formula  space group  method  net moment [μB/atom]
Rb2CuMnSe4  Fddd  r2SCAN+rVV10  0.25
MnRhIrPt  No. 47  r²SCAN  0.00
La2Au  Cmc21  r²SCAN  0.00
Sc5TiAu4  P4/mmm  r²SCAN  0.00
Cs$_5$HgBi$_2$  No. 15  r2SCAN+rVV10  0.00
BaEu$_6$H$_2$Si$_3$B$_6$O$_{26}$  No. 183  r²SCAN  0.82
Ni$_5$SnS  No. 123  r²SCAN  0.10
antiperovskite Mn3PtN  Pm-3m  r²SCAN  0.00
Br4I2Rb2U  C2/m  r2SCAN+U  0.22
Mg2Co3Ni  R-3m  r²SCAN  0.87
La$_3$CoGa$_3$Ge$_2$  No. 189  r²SCAN  0.07
Sc$_5$Co$_2$Rh  No. 140  r²SCAN  0.00